At the GGA-PBEsol level, Sr$_2$NaO$_2$Br (space group R$\bar{3}$m) shows a formation energy of -2.2 eV atom⁻¹.
At the SCAN level, InAlAsSb (space group P$\bar{4}$m2) (remark: doubtful: it includes the strain energy of another functional's geometry) shows a formation energy of -0.3 eV atom⁻¹.
According to SevenNet-l3i5 (machine-learned potential), CsRb2K2H5 (space group C2/m) has a formation energy of -0.2 eV atom⁻¹.
According to rSCAN, Ir$_2$AuZn$_3$ (space group P4/mmm) has a formation energy of -0.2 eV atom⁻¹.
According to r²SCAN, Sc$_4$Au$_6$CuPd (space group I4mm) has a formation energy of -0.8 eV atom⁻¹.
At the GGA-PBEsol level, ScMoSnN (space group P$\bar{6}$m2) shows a formation energy of -0.8 eV atom⁻¹.
At the RPA@r2SCAN level, MgAl$_2$HfO$_6$ (space group R3) shows a formation energy of -3.4 eV atom⁻¹.
According to r2SCAN+SOC, Mg$_3$Ir$_2$RhSn$_3$ (space group P$\bar{6}$2m) has a formation energy of -0.4 eV atom⁻¹.
At the GGA-PBEsol level, Y$_2$S$_2$Se (space group Immm) shows a formation energy of -2.1 eV atom⁻¹.
According to r²SCAN, Mg$_6$InAl (space group P4/mmm) has a formation energy of 0.0 eV atom⁻¹.
At the rVV10 level, Sc$_2$InAlN$_4$ (space group C2/m) (remark: doubtful: it includes the strain energy of another functional's geometry) shows a formation energy of -1.2 eV atom⁻¹.
At the GGA-PBEsol level, Au$_6$Sn$_2$Bi$_3$Sb (space group Amm2) shows a formation energy of 0.0 eV atom⁻¹.
At the GGA-PBEsol level, TaW$_4$Ru (space group P$\bar{3}$m1) shows a formation energy of 0.0 eV atom⁻¹.
According to OFR2, PtPdNi$_2$Si$_2$ (space group P4mm) has a formation energy of -0.6 eV atom⁻¹.
At the TM level, ScNiC$_2$ (space group Amm2) shows a formation energy of -0.4 eV atom⁻¹.
At the N12 level, CdHgZn5Se7 (space group R3m) (remark: doubtful: it includes the strain energy of another functional's geometry) shows a formation energy of -0.5 eV atom⁻¹.
At the r2SCAN-L level, In$_2$GaBSb$_2$P$_2$ (space group Pmm2) shows a formation energy of 0.0 eV atom⁻¹.
At the PET-MAD-S 1.6 (machine-learned potential) level, Cd$_4$Zn$_2$Se$_2$Te$_3$S (space group P1) shows a formation energy of -0.7 eV atom⁻¹.
At the r²SCAN level, Mg$_2$CdZnSe$_4$ (space group Amm2) shows a formation energy of -1.1 eV atom⁻¹.
At the GGA-PBEsol level, Rh$_2$As$_2$SeS (space group P2$_1$) shows a formation energy of -0.7 eV atom⁻¹.
According to GGA-PBEsol, AgScGa (space group P6$_3$/mmc) has a formation energy of -0.4 eV atom⁻¹.
According to HSE, WMnCoGa (space group I4/mmm) has a formation energy of 0.5 eV atom⁻¹.
According to r2SCAN+SOC, Zr$_3$As$_4$ (space group I$\bar{4}$3d) has a formation energy of -1.1 eV atom⁻¹.
According to r2SCAN+D3(BJ), Al$_2$SSe$_2$ (space group Cc) has a formation energy of -1.1 eV atom⁻¹.